rhombohedral InAlGa2O4 (R-3m, #166), 1:1 superlattice | SevenNet-l3i5 (machine-learned potential) | elastic constant C44: 45.38 GPa | ν_VRH: 0.115 | polycrystalline P-wave velocity: 4.820 km/s | transverse elastic wave velocity in the polycrystal: 3.180 km/s | elastic-constant Debye temperature TD: 440.2 K
SnGeO4 (Cmmm) | HSE06 hybrid DFT | threshold energy for strong absorption (10 per micrometer): 5.292 eV | optical reflectivity at a wavelength of 589 nm: 9.604 % | refractive index n (λ = 589 nm): 1.898 | imaginary part of the refractive index at 589 nm: 0.000 | refractive index n (λ = 193 nm): 2.094 | imaginary part of the refractive index at 193 nm: 0.235
tetragonal GaAlIr2Fe2Ti2 (P-4m2, #115), 1:1 superlattice | PET-OMat-S (machine-learned potential) | volume: 13.4 Å³/atom
tetragonal ZrCo2Si2 (I4/mmm, #139) | r2SCAN meta-GGA | enthalpy of formation: -0.77 eV/atom